{"compound": "Co in place of one Ru atom 4.2 Å below the Ru(0001) surface", "method": "BEEF-vdW on rescaled rev-vdW-DF2 geometries", "remark": "the same calculation in rev-vdW-DF2 missed its lab check on pure metals; a lower magnetic state may have been missed", "substitution energy E_sub (Co from FM bulk Co, Ru to bulk Ru) [eV]": 0.38}
{"compound": "Hf_Cu defect 1.0 Å beneath the Al-terminated (001) surface of θ-CuAl₂", "method": "r²SCAN+rVV10 on rescaled rev-vdW-DF2 geometries", "remark": "the same calculation in rev-vdW-DF2 missed its lab check on pure metals; a whole plane shifted sideways, so it may depend on the slab's size", "E_sub (Hf replacing Cu, solid Hf and Cu as references) [eV]": 0.77}
{"compound": "Ti_Mo defect 4.4 Å below the Mo(110) surface", "method": "rev-vdW-DF2", "remark": "this method missed its lab check on pure metals", "E_sub (Ti replacing Mo, solid Ti and Mo as references) [eV]": -0.91}
{"compound": "Ge_Pd defect 4.5 Å below the Pd(111) surface", "method": "r²SCAN+rVV10 on rescaled rev-vdW-DF2 geometries", "remark": "the same calculation in rev-vdW-DF2 missed its lab check on pure metals", "E_sub (Ge replacing Pd, solid Ge and Pd as references) [eV]": -1.76}
{"compound": "P in place of one Ir atom in the top plane of the Ir(100) surface", "system": "P relaxes off the site", "method": "r²SCAN+rVV10 on rescaled rev-vdW-DF2 geometries", "remark": "the same calculation in rev-vdW-DF2 missed its lab check on pure metals; the real surface reconstructs, unlike this one", "ΔE_sub (P from PH₃(g) − 3/2 H₂(g), Ir to Ir(s)) [eV]": -2.13, "segregation energy relative to the equivalent site 3.8 Å below the surface (negative if this site is favored) [eV]": -3.49}
{"compound": "Sn in place of one Ta atom 3.3 Å below the Si-terminated TaSi2(10-12) surface", "method": "RPBE on rescaled rev-vdW-DF2 geometries", "remark": "the same calculation in rev-vdW-DF2 missed its lab check on pure metals; metastable, as a structure with a displaced host atom lies lower", "formation energy of substitutional Sn on the Ta site (relative to bulk solid α-Sn and Ta) [eV]": 4.30}
{"compound": "Cl_Sc defect 4.9 Å beneath the Al/Sc-terminated (111) surface of Al₃Sc", "system": "Cl displaced from the lattice site after relaxation", "method": "rev-vdW-DF2", "remark": "this method missed its lab check on pure metals", "substitution energy of Cl for Sc (Cl referenced to gas-phase HCl minus ½ H₂, Sc to solid Sc) [eV]": 4.00}
{"compound": "Ru_Si defect 3.0 Å beneath the Co/Si-terminated (100) surface of CoSi", "method": "BEEF-vdW on rescaled rev-vdW-DF2 geometries", "remark": "the same calculation in rev-vdW-DF2 missed its lab check on pure metals; the clean slab may be magnetic", "E_sub (Ru replacing Si, solid Ru and Si as references) [eV]": 2.60}
{"compound": "Br substituted for one Ta atom 3.7 Å beneath the N-terminated (101̄1) surface of ε-TaN", "system": "Br displaced from the lattice site after relaxation", "method": "BEEF-vdW on rescaled rev-vdW-DF2 geometries", "remark": "the same calculation in rev-vdW-DF2 missed its lab check on pure metals; metastable, as a structure with a displaced host atom lies over 1 eV lower", "substitution energy of Br for Ta (Br referenced to gas-phase HBr minus ½ H₂, Ta to solid Ta) [eV]": 8.92}
{"compound": "S_Si defect in the terminating Si plane of the C54 TiSi₂(111) surface", "system": "lattice constants ordered a < b < c", "method": "BEEF-vdW on rescaled rev-vdW-DF2 geometries", "remark": "the same calculation in rev-vdW-DF2 missed its lab check on pure metals; the clean surface is partly reconstructed", "formation energy of substitutional S on the Si site relative to H₂S(g) − H₂(g) and Si(s) [eV]": -1.24, "segregation energy relative to the equivalent site 4.4 Å below the surface (negative if this site is favored) [eV]": -1.50}
{"compound": "Ga in place of one Cu atom 3.7 Å below the Cu(110) surface", "method": "BEEF-vdW on rescaled rev-vdW-DF2 geometries", "remark": "the same calculation in rev-vdW-DF2 missed its lab check on pure metals", "ΔE_sub (Ga from GaH₃(g) − 3/2 H₂(g), Cu to Cu(s)) [eV]": -1.68}
{"compound": "Ag_Co defect 0.2 Å beneath the Al/Co-terminated (110) surface of CoAl", "method": "rev-vdW-DF2", "remark": "this method missed its lab check on pure metals", "substitution energy ΔE_sub (Ag source: solid Ag, Co sink: bulk ferromagnetic Co) [eV]": 0.04, "segregation energy relative to the equivalent site 4.1 Å below the surface (negative if this site is favored) [eV]": -1.91}
{"compound": "one Ge atom replacing one Si atom 1.5 Å under the Si-terminated (011) face of IrSi", "system": "lattice parameters b < a < c", "method": "r²SCAN+rVV10 on rescaled rev-vdW-DF2 geometries", "remark": "the same calculation in rev-vdW-DF2 missed its lab check on pure metals", "E_sub (Ge replacing Si, solid Ge and Si as references) [eV]": 0.82, "segregation energy relative to the equivalent site 4.5 Å below the surface (negative if this site is favored) [eV]": -0.03}
{"compound": "CoSi₂(110) slab with one F atom substituted at the Co site 3.8 Å below its Co/Si-terminated surface", "system": "F displaced from the lattice site after relaxation", "method": "BEEF-vdW on rescaled rev-vdW-DF2 geometries", "remark": "the same calculation in rev-vdW-DF2 missed its lab check on pure metals", "formation energy of substitutional F on the Co site, with μ_F from gas-phase HF − ½ H₂ and μ_Co from ferromagnetic bulk Co [eV]": 2.52}
{"compound": "Mo at an Nb site in a-Ni₆₀Nb₄₀", "system": "site average", "method": "r²SCAN", "remark": "not checked against measurements; a learned potential made the glass; only 2 sites gave a value", "substitution energy with bulk Mo and bulk Nb as reference states [eV]": 0.48}
{"compound": "As in place of one Pt atom 1.0 Å below the Si-terminated PtSi(011) surface", "system": "axes b < a < c, As relaxes off the site", "method": "rev-vdW-DF2", "remark": "this method missed its lab check on pure metals", "ΔE_sub (As from AsH₃(g) − 3/2 H₂(g), Pt to Pt(s)) [eV]": 0.52, "segregation energy relative to the equivalent site 4.0 Å below the surface (negative if this site is favored) [eV]": -1.76}
{"compound": "B_Ti defect 1.1 Å beneath the Si/Ti-terminated (0001) surface of Ti₅Si₃", "system": "B displaced from the lattice site after relaxation", "method": "RPBE on rescaled rev-vdW-DF2 geometries", "remark": "the same calculation in rev-vdW-DF2 missed its lab check on pure metals", "ΔE_sub (B from BH₃(g) − 3/2 H₂(g), Ti to Ti(s)) [eV]": 2.20, "segregation energy relative to the equivalent site 3.8 Å below the surface (negative if this site is favored) [eV]": 0.04}
{"compound": "Zn_W defect 2.2 Å below the W(110) surface", "method": "r²SCAN+rVV10 on rescaled rev-vdW-DF2 geometries", "remark": "the same calculation in rev-vdW-DF2 missed its lab check on pure metals", "E_sub (Zn replacing W, solid Zn and W as references) [eV]": 1.29, "segregation energy relative to the equivalent site 4.4 Å below the surface (negative if this site is favored) [eV]": 0.10}
{"compound": "one B atom replacing one Al atom 4.0 Å under the Al-terminated (110) face of Al₃Ti", "method": "BEEF-vdW on rescaled rev-vdW-DF2 geometries", "remark": "the same calculation in rev-vdW-DF2 missed its lab check on pure metals", "ΔE_sub (B from BH₃(g) − 3/2 H₂(g), Al to Al(s)) [eV]": 0.60}
{"compound": "substitutional I at a top-layer Si site of Ni/Si-terminated NiSi(010)", "system": "shortest axis b, longest axis c, iodine relaxes out of the lattice site", "method": "rev-vdW-DF2", "remark": "this method missed its lab check on pure metals", "substitution energy of I for Si (I referenced to gas-phase HI minus ½ H₂, Si to solid Si) [eV]": -1.11, "segregation energy relative to the equivalent site 5.0 Å below the surface (negative if this site is favored) [eV]": -4.49}
{"compound": "Ti_Rh defect 4.3 Å beneath the Al/Rh-terminated (110) surface of RhAl", "method": "BEEF-vdW on rescaled rev-vdW-DF2 geometries", "remark": "the same calculation in rev-vdW-DF2 missed its lab check on pure metals", "E_sub (Ti replacing Rh, solid Ti and Rh as references) [eV]": 2.37}
{"compound": "Ni-terminated δ-Ni₂Si(100) with Al substituted for one Ni atom 0.7 Å below the surface", "system": "shortest axis b, longest axis c, aluminum relaxes out of the lattice site", "method": "RPBE on rescaled rev-vdW-DF2 geometries", "remark": "the same calculation in rev-vdW-DF2 missed its lab check on pure metals; the clean slab may be magnetic", "substitution energy ΔE_sub (Al source: solid Al, Ni sink: bulk ferromagnetic Ni) [eV]": 0.22}
{"compound": "MnP-type RhSi(011) slab in which one Rh atom 3.3 Å below the Si-terminated surface is replaced by As", "system": "lattice parameters b < a < c", "method": "rev-vdW-DF2", "remark": "this method missed its lab check on pure metals; a whole plane shifted sideways, so it may depend on the slab's size", "ΔE_sub (As from AsH₃(g) − 3/2 H₂(g), Rh to Rh(s)) [eV]": 2.11}
{"compound": "one Ti atom replacing one Si atom 4.6 Å under the Si-terminated (111) face of NiSi₂", "method": "RPBE on rescaled rev-vdW-DF2 geometries", "remark": "the same calculation in rev-vdW-DF2 missed its lab check on pure metals", "E_sub (Ti replacing Si, solid Ti and Si as references) [eV]": -0.51}
{"compound": "O in place of one Ni atom in the top plane of the ferromagnetic Ni(111) surface", "system": "O relaxes off the site", "method": "r²SCAN+rVV10 on rescaled rev-vdW-DF2 geometries", "remark": "the same calculation in rev-vdW-DF2 missed its lab check on pure metals; metastable, as the impurity lies lower away from the site", "E_sub (O vs. H₂O(g) − H₂(g), Ni vs. FM solid Ni) [eV]": 1.38, "segregation energy relative to the equivalent site 4.0 Å below the surface (negative if this site is favored) [eV]": -1.63}
{"compound": "Ag substituting for one Ti atom at a depth of 4.2 Å in Al-terminated γ-TiAl(110)", "system": "hkl relative to the axes of the 4-atom unit cell", "method": "BEEF-vdW on rescaled rev-vdW-DF2 geometries", "remark": "the same calculation in rev-vdW-DF2 missed its lab check on pure metals", "E_sub (Ag replacing Ti, solid Ag and Ti as references) [eV]": 0.98}
{"compound": "substitutional W at a top-layer Si site of the Si-terminated ZrSi₂(021) surface", "system": "axes c < a < b", "method": "RPBE on rescaled rev-vdW-DF2 geometries", "remark": "the same calculation in rev-vdW-DF2 missed its lab check on pure metals", "E_sub (W replacing Si, solid W and Si as references) [eV]": 3.35, "segregation energy relative to the equivalent site 5.6 Å below the surface (negative if this site is favored) [eV]": 0.93}
{"compound": "single As-for-Si substitution 2.1 Å under the terminating Sc plane of ScSi(010)", "system": "axes c < a < b", "method": "RPBE on rescaled rev-vdW-DF2 geometries", "remark": "the same calculation in rev-vdW-DF2 missed its lab check on pure metals", "ΔE_sub (As from AsH₃(g) − 3/2 H₂(g), Si to Si(s)) [eV]": -0.57, "segregation energy relative to the equivalent site 5.4 Å below the surface (negative if this site is favored) [eV]": -0.02}
{"compound": "Cu at an Ru site in a-Ru₅₀Ti₅₀", "system": "site average", "method": "RPBE on r²SCAN geometries", "remark": "not checked against measurements; a learned potential made the glass", "substitution energy with bulk Cu and bulk Ru as reference states [eV]": 0.44}
{"compound": "single Cu-for-Nb substitution 3.3 Å under the terminating Si plane of NbSi₂(101̄2)", "method": "RPBE on rescaled rev-vdW-DF2 geometries", "remark": "the same calculation in rev-vdW-DF2 missed its lab check on pure metals", "E_sub (Cu replacing Nb, solid Cu and Nb as references) [eV]": 2.69, "segregation energy relative to the equivalent site 4.1 Å below the surface (negative if this site is favored) [eV]": -0.55}
{"compound": "P on W's site in amorphous WN", "system": "mean over sites", "method": "PBEsol on r²SCAN geometries", "remark": "not checked against measurements; a learned potential made the glass", "substitution energy with bulk P and bulk W as reference states [eV]": 1.07}
{"compound": "Cu_Rh in the first atomic plane of stepped Rh(211)", "method": "rev-vdW-DF2", "remark": "this method missed its lab check on pure metals", "E_sub (Cu replacing Rh, solid Cu and Rh as references) [eV]": -0.39, "segregation energy relative to the equivalent site 4.5 Å below the surface (negative if this site is favored) [eV]": -0.81}